RbSrVF6 (Imma) / HSE / calculated minimum direct band gap 3.87 eV
Mg14ZnIn (P4/mmm) / r²SCAN / real permittivity ε′ at 633 nm -32 / imaginary permittivity ε″ at 633 nm 11
KSn(C2O4)F (P2_1/c, no. 14) / r2SCAN+rVV10 / per-atom electron population of the occupied C(2p) states 1.9 / mean energy of the filled carbon 2p states measured from the valence band edge -7.13 eV / per-atom electron population of the occupied O(2p) states 4.7 / mean energy of the filled oxygen 2p states measured from the valence band edge -4.10 eV / per-atom electron population of the occupied F(2p) states 5.7 / mean energy of the filled fluorine 2p states measured from the valence band edge -3.74 eV
C12H9ClN4Pt (C2/c, no. 15) / r2SCAN+rVV10 / formation energy from the elements 0.03 eV per atom
C4H12N2NiO6S2 (P21/c) / r2SCAN+rVV10 / per-atom electron population of the occupied C(2p) states 3.1 / mean energy of the filled carbon 2p states measured from the valence band edge -5.63 eV / per-atom electron population of the occupied O(2p) states 4.9 / mean energy of the filled oxygen 2p states measured from the valence band edge -4.00 eV / per-atom electron population of the occupied S(3p) states 1.4 / mean energy of the filled sulfur 3p states measured from the valence band edge -7.29 eV
SrLaIr2Ga2 (P-3m1, no. 164) / r²SCAN / calculated Eg (with SOC) 0.00 eV
BaP8 (P-1) / r²SCAN / Vzz at the Ba nucleus -2.57 ×10²¹ V/m² / ηQ(Ba) 0.89 / magnitude of e²qQ/h at the Ba site 14.6 MHz / highest-frequency Ba NQR line 8.23 MHz
Ba7SbSe5 (Cmcm, no. 63) / HSE / calculated minimum direct band gap 0.16 eV
SrLa2ZnO5 (I4/mcm, no. 140) / r²SCAN / per-atom electron population of the occupied La(5d) states 1.2 / mean energy of the filled lanthanum 5d states measured from the valence band edge -2.30 eV / per-atom electron population of the occupied La(4f) states 0.2 / mean energy of the filled lanthanum 4f states measured from the valence band edge -1.40 eV / per-atom electron population of the occupied Zn(3d) states 9.9 / mean energy of the filled zinc 3d states measured from the valence band edge -4.78 eV
V5Ru6Zn (Immm, no. 71) / r²SCAN / Drude plasma frequency 3.53 eV / Fermi velocity vF (rms) 2.98 ×10⁵ m/s / ρ0 × λ 13.0 ×10⁻¹⁶ Ω m² / ωp,min 3.30 eV / largest intraband plasma frequency 3.84 eV / ρ0λ along the best axis 11.2 ×10⁻¹⁶ Ω m²
Ti2Fe3Ge (P6_3/mmc, no. 194) / r²SCAN / cell volume per atom 13.4 Å3/atom
La2SbP (R-3m, no. 166) / r2SCAN+rVV10 / perceptual lightness L* 63 / CIELAB a* 1 / CIELAB b* (+ yellow, − blue) -7 / CIELAB chroma C* 7